## second transition state in the aqueous oxidation of the Si-Si bond of SiF3-SiH3 (a cluster model of silicon) by H2O2 with HCl, 3 further explicit waters, etchant at 1 mol/L, its parts already together, multistep oxidation; at this point: 2 Si-O bonds form, Si-Si breaks and O-O breaks
B3LYP-D4/C-PCM results
length of the Si–Si bond to the leaving group: 2.408 Å
magnitude of the imaginary frequency ν‡: 316 cm^-1
d(Si–O) of the forming bond: 2.823 Å
∠(forming bond, bond to LG): 107 °

## detachment of the CH$_2$CHCHCHCHCH ring from Ru(cyclo[CH$_2$CHCHCHCHCH])(C$_6$H$_6$)* on Ru(10$\bar{1}$5), with the ring and Ru(C$_6$H$_6$) both remaining adsorbed
harmonic transition-state theory on rev-vdW-DF2 results
remark: this method missed its lab check on barriers; an adsorbate's ring lies on the surface, and has nearly left its metal
log10 of the forward rate constant in s⁻¹ at 200 °C: 7.7
log10 of the forward rate constant in s⁻¹ at 300 °C: 8.7
log10 of the forward rate constant in s⁻¹ at 400 °C: 9.4

## Si$_{0.5}$Ge$_{0.5}$(100) with OH at each dimer's Si site and H at its Ge site, arranged on alternate sides of the dimer row, band of the Ge-H stretch of GeH bonded to Ge and two Si (one mode per cell) at the reacting site before the step O-H* + Hf(NMe2)4 → O-Hf(NMe2)3* + HNMe2, 1.2 nm² cell
rev-vdW-DF2 results
remark: one random arrangement of the alloy
average length of the bonds undergoing the stretching vibration: 1.559 Å

## reaction NiCp(NO)* → Ni(NO)* + (Cp)* on Al/Ni-terminated NiAl(110) precovered with 2.1 CH3CH(CH2)CH3 per nm², 0.94 nm² cell
optB88-vdW//rev-vdW-DF2 results
remark: the same calculation in rev-vdW-DF2 missed its lab check on clean surfaces' barriers; a lower path may have been missed; DFT didn't follow the whole path
forward barrier E$_a$,fwd, referenced to the adsorbed reactant: 2.48 eV
E$_{TS}$ − E(gas-phase reactant): 0.02 eV

## otherwise H-saturated Ge(001)(2×1), reaction GeCl4(g) → GeCl3* + Cl* (dissociative adsorption; GeCl3 goes to the Ge atom and Cl to the Sn atom) at the two atoms of one dimer (bare Ge and bare Sn), 2.56 nm² cell
RPBE//r²SCAN+rVV10 results
remark: not checked against measurements
adsorption energy before reaction (negative if bound): 0.31 eV
reaction energy for the lowest-energy site found, from separated reactants to product: -1.19 eV

## amorphous oxide with a metal composition of In:Ga:Zn = 1:1:2, nearest metal to an H on metal at an O vacancy holding two H (charge 0)
HSE06 ΔSCF on r²SCAN geometries results
remark: not checked against measurements; a learned potential made the glass; some sites include a lasting rearrangement of the glass
Zn 2p core-level shift (CLS) from the mean Zn 2p BE of the defect-free film, maximum across the 7 sites that are Zn: 0.51 eV
1-standard-deviation spread of the Zn 2p XPS chemical shift over the 7 sites at which that atom is zinc: 0.35 eV

## reaction cyclo[C(CH3)(NCH3)N(CH3)SiH2]* → SiH2N(C(CH3)(NCH3))(CH3)* on Ni/Si-terminated NiSi(010) (axes b < a < c)
r²SCAN+rVV10//rev-vdW-DF2 results
remark: not checked against measurements; a bond is so stretched that an adsorbate may be little more than its pieces
reaction energy at infinite separation of the adsorbed species: -1.07 eV

## (100) surface of β-ZrF$_4$ with one ZrF$_4$ unit added, reaction Zr* + 4 F* + iPrOH(g) → ZrF3(OiPr)(g) + HF(g) at the added Zr atom (originally bonded to 6 F), 1.54 nm² cell
r²SCAN+rVV10 results
remark: this method missed its lab check on which materials etch
overall reaction energy per removed atom: 2.39 eV

## m-HfO$_2$, C dopant on an O site adjacent to a La dopant on a Hf site, on the O site with 3 Hf neighbours at a mean 2.08 Å, net spin 1 μB at charge +2 and 2 μB at charge +1, in a metastable form at charge +1
HISS results
remark: it has rearranged away from the named sites; one charge is never the lowest (negative U); such values missed their lab check
ΔE$_{rel}$ at q = +2, initial geometry q = +1: 1.14 eV
S$_{HR}$ in charge state +2, from the geometry of charge state +1: 33
effective vibrational quantum ħΩ at charge +2 along the generalized coordinate Q between charge states +2 and +1: 29 meV
ΔE$_{rel}$ at q = +1, initial geometry q = +2: 1.13 eV
S$_{HR}$ in charge state +1, from the geometry of charge state +2: 32
effective vibrational quantum ħΩ at charge +1 along the generalized coordinate Q between charge states +2 and +1: 30 meV

## single hafnium adatom on a bare RuAl(110) surface
rev-vdW-DF2 results
nearest Ru neighbor distance in the transition-state geometry of the most favorable hop: 2.30 Å
h$_{TS}$ of the easiest hop (zero at the clean surface's outermost atom): 1.91 Å
atoms-in-molecules (AIM) charge at the saddle point of the minimum-barrier hop: 0.73 e
Hirshfeld spin moment (absolute value) of the diffusing adatom at the top of the lowest hopping barrier: 0.00 μ_B

## diffusion of rhenium along the Σ3 (112)[1$\bar{1}$0] symmetrical tilt grain boundary in body-centered cubic tungsten
RPBE results
remark: the same calculation in r2SCAN missed its lab check
total activation energy for diffusion along [1$\bar{1}$0]: 4.42 eV
total activation energy for diffusion along [11$\bar{1}$]: 4.27 eV
activation energy in the easiest direction minus the bulk value: -0.40 eV
E$_a$,gb(min) − E$_a$,bulk + ΔE$_{seg}$: -0.64 eV

## rutile O$_2$Sn in No. 136, Ga dopant on a Sn site adjacent to a vacant O site, charge +2, spin 1/2, about Cs symmetry, nucleus: Sn with 6 O at 2.05 to 2.11 Å, 4.7 Å from the atom with the most spin, mean of 2 alike
DD-PBE0 on HSE06 geometries results
integrated spin magnetization in the atom's Voronoi volume: 0.000 electrons

## transition state of the gas-phase protolysis Rh(CH2CHCH2)3 + CH3C(O)OH → Rh(CH2CHCH2)2(CH3C(O)O) + CH3CHCH2, singlet path
ωB97X-D3(BJ) results
bond-forming H···C distance: 1.45 Å
Mayer bond index for the forming H-C bond: 0.39

## HfF$_4$ (100), ligand transfer F* + HI → I* + HF, which hands I to a top Hf atom (originally bonded to 6 F), 1.52 nm² cell
rev-vdW-DF2//r²SCAN+rVV10 results
remark: not checked against measurements
adsorption energy before reaction (negative if bound): -0.48 eV
reaction energy ΔE = E(separated products) − E(separated reactants): 0.42 eV
reaction energy to the adsorbed products, referenced to the separated reactants, excluding desorption: 0.04 eV
product desorption energy: 0.38 eV

## 3C-CSi in No. 216, O dopant on a C site adjacent to a vacant Si site, in its lowest form at each charge
DFT-r2SCAN results
remark: not checked against measurements
relaxation volume at charge -1, Fermi level at the top of the valence band: -0.7 Å^3
Ω$_{rel}$ for q = -1 with E$_F$ at the conduction-band minimum: -0.3 Å^3
min. slope of formation energy vs. (001) biaxial tensile strain across orientational variants of the defect, q = -1, E$_F$ = VBM: -21 meV/%
biaxial strain coefficient of the defect formation energy ((001) plane, tensile positive), highest value over all orientations, charge state -1, Fermi energy at the valence-band edge: 31 meV/%
strain sensitivity of the defect formation energy under [110] uniaxial tensile stress, signed minimum over orientations (q = -1, Fermi level at VBM): -15 meV/%
upper limit over orientations of the formation energy vs. tensile strain slope, uniaxial stress along [110], charge -1, Fermi energy at the valence band edge: 44 meV/%

## cubic In$_2$O$_3$, Hf dopant on an In site adjacent to a vacant In site, charge -1, spin 1/2, on the In site with 6 O at a mean 2.18 Å and the In site with 6 O at a mean 2.19 Å, about C1 symmetry, nucleus: In with 6 O at 2.14 to 2.20 Å, 4.5 Å from the atom with the most spin
PBEsol on HSE06 geometries results
remark: this charge is never the stable one
¹¹⁵In nuclear quadrupole coupling constant: 143 MHz
integrated spin magnetization in the atom's Voronoi volume: 0.001 electrons

## amorphous In-Ga-Zn oxide (In:Ga:Zn = 1:4:1), O atom (bonded to 1 In, 2 Ga and 1 Zn; 2.69 Å from the defect) at an O vacancy holding two H (charge 0; as two H on metals; the missing O was bonded to 3 Ga and 1 Zn; nearest metals Ga at 1.7 Å, Ga at 2.0 Å, Ga at 2.4 Å, Zn at 2.7 Å and Ga at 3.5 Å)
LAK on r²SCAN geometries results
remark: such values missed their lab check; a learned potential made the glass; the sign means little, as η is near 1
¹⁷O quadrupolar coupling constant C_Q: 2.35 MHz

## the reactant complex of the gas-phase protolysis ZrCl2F2 + HF → ZrClF3 + HCl, singlet
PW6B95-D3(BJ)//ωB97X-D3(BJ) results
remark: not checked against measurements
H(298 K) − ΣH(free reactants, 298 K): -30.1 kJ mol⁻¹

## a-In-Ga-O (cation ratio In:Ga = 3:1), In atom (bonded to 5 O; 2.52 Å from the defect) at interstitial H (charge -1; as a hydroxyl; nearest metals In at 2.5 Å, In at 2.5 Å, In at 2.8 Å, In at 3.0 Å and In at 3.3 Å)
LAK on r²SCAN geometries results
remark: such values missed their lab check, which had only other elements; a learned potential made the glass; it may ionize in a larger cell; metals trap two of the electrons, and in HSE06 such forms are almost never as stable as charge +1; includes a lasting rearrangement of the glass
C_Q(¹¹⁵In): 178 MHz

## amorphous In-Ga-Zn oxide (In:Ga:Zn = 2:3:1), Ga atom (bonded to 4 O at 1.82 to 1.87 Å) (the higher in coupling of 2 such), defect-free, quenched sample 5
LAK on r²SCAN geometries results
remark: such values missed their lab check; a learned potential made the glass
⁷¹Ga NMR quadrupolar coupling parameter C_Q: 7.5 MHz

## W_Hf substitutional defect near the interface of amorphous HfO$_2$ on 1L WS$_2$, 5.7 Å into the amorphous HfO2 from interface 1, at a site bonded to 6 O
HSE06+D3(BJ) results
remark: one site in one model; this method missed its lab check
vertical charge transition level (+2 → +1, at the charge-+2 geometry) above the valence band edge of monolayer WS$_2$: 2.57 eV
E(q = +1, geometry of q = +2) − E(q = +1, relaxed geometry): 0.95 eV
vertical charge transition level (+1 → +2, at the charge-+1 geometry) above the valence band edge of monolayer WS$_2$: 0.57 eV
E(q = +2, geometry of q = +1) − E(q = +2, relaxed geometry): 1.05 eV
mass-weighted atomic displacement on charge capture or emission, ΔQ (+2/+1): 4.6 amu^½ Å

## amorphous oxide with a metal composition of In:Ga:Zn = 1:3:6, O atom (bonded to 1 Ga and 2 Zn; 2.64 Å from the defect) at interstitial H (charge -1; as a hydroxyl; nearest metals Zn at 2.4 Å, Ga at 2.4 Å, Zn at 2.5 Å, Zn at 2.6 Å and Ga at 2.6 Å)
DFT-r2SCAN results
remark: such values missed their lab check; a learned potential made the glass; metals trap two of the electrons, and in HSE06 such forms are almost never as stable as charge +1; includes a lasting rearrangement of the glass; the sign means little, as η is near 1
¹⁷O quadrupolar coupling constant C_Q: -3.40 MHz
EFG tensor asymmetry: 0.91

## cubic AsGa, Ga antisite on the As site adjacent to a N dopant on an As site, charge -2, Cs symmetry, local vibrational mode: the 3rd highest of 3
PBEsol at r²SCAN's lattice results
harmonic vibrational frequency (64-site supercell, single k-point): 405 cm^-1

## cubic AlPt in No. 198, isolated 3.9 nm thick (100) slab, 32 atomic layers, both faces Al/Pt-terminated and cut 0.92 Å above the next Al/Pt layer, 300 K, current along the more conductive in-plane <100> axis
DFT-r2SCAN results
remark: not checked against measurements
Sharvin conductance per unit width with E$_F$ shifted by -0.2 eV: 14.7 G₀/nm
Sharvin conductance per unit width with E$_F$ shifted by -0.1 eV: 10.6 G₀/nm
Sharvin conductance per unit width with E$_F$ shifted by +0.1 eV: 8.78 G₀/nm
Sharvin conductance per unit width with E$_F$ shifted by +0.2 eV: 9.08 G₀/nm